Computed values

Calculations on TmI3 (thulium iodide) in Cmcm with r²SCAN+rVV10 yield an average volume per atom of 37.8 Å³ per atom. With r²SCAN+rVV10, we obtain for CoGa2S4 (cobalt gallium sulfide) in I-4 an average volume per atom of 20.3 Å³ per atom. With r2SCAN meta-GGA, we obtain for ScZrRu4Al4 intermetallic in Cmmm an average volume per atom of 15.0 Å³ per atom. Calculations on Ca2Pd3Ag14 intermetallic in R-3m with r2SCAN meta-GGA yield an average volume per atom of 19.0 Å³ per atom.